Calculated properties

## reaction Ru(cymene)(chd)* → Ru(cyclo[CH2CHCHCHCHCH])(cymene)* + H* on Ru(0001) precovered with 3.8 NH per nm², 1.59 nm² cell, chd: 1,3-cyclohexadiene, cymene: p-cymene
rev-vdW-DF2 results
remark: this method missed its lab check on clean surfaces' barriers; any barrier to entering the layer is left out
energy of the transition state relative to the gas-phase reactant: -0.21 eV

## reaction Mo(CH2CHCH2)Cp(CO)2* → Mo(cyclo[CCHCHCHCH])(CH2CHCH2)(CO)2* + H* on Mo(110) precovered with 4.6 H per nm², slab cell with a surface area of 1.75 nm²
rev-vdW-DF2 results
remark: this method missed its lab check on clean surfaces' barriers; the barrier may be far too high, as the path may not begin at the reactant's lowest pose
energy of the transition state relative to the gas-phase reactant: -4.04 eV
energy of the transition state less that on the clean surface, both relative to the gas: 0.18 eV